Compound; Space group; Theory; Static k value
PbSe₆Br₂; C2/m; r2SCAN+rVV10; 12.9
Zn(OH)F; Cc; DFT-r2SCAN; 4.8
Pb₂PoSe; R3̄m; r2SCAN+rVV10; 473.8
LaB2N3; Cm; DFT-r2SCAN; 14.3
LiMgN; F-43m; DFT-r2SCAN; 9.7
V2O3(SO4)2; P21/c; DFT-r2SCAN; 10.0
InAl₃As₄; P4̄3m; r2SCAN+rVV10; 11.1
zircon-type ScAsO4; I41/amd; DFT-r2SCAN; 12.7
NaBaLuF₆; P312; DFT-r2SCAN; 7.9
La(HF₂)₃; Pm3̄; DFT-HSE06; 29.5
KGe₅As₅P₂; P2₁/c; r2SCAN+rVV10; 11.4
ThPtGe; F4̄3m; DFT-r2SCAN; 26.1